Simulation summary

Q: What does r2SCAN give for fluorine-doped Zn2SnO4 (P4122) with F substituting on 1.56% of O sites (7.7×10²⁰ cm⁻³) (periodic array of neutral dopants, site beside 3 Zn and 1 Sn, at the undoped r2SCAN lattice, site symmetry 1) (remark: not checked against measurements; another form is close in energy, and other methods may prefer it)?
A: The average bond length around F is 2.228 angstrom, the shortest distance from F to an atom in its first coordination shell is 2.135 angstrom, the length of the longest bond between fluorine and its nearest neighbours is 2.370 angstrom, the magnitude of the F off-centring from the lattice site is 0.13 angstrom, the average distance from the original host atom to its nearest neighbors before substitution is 2.042 angstrom and the average relative change in lattice parameter for an unconstrained cell is 0.194 %.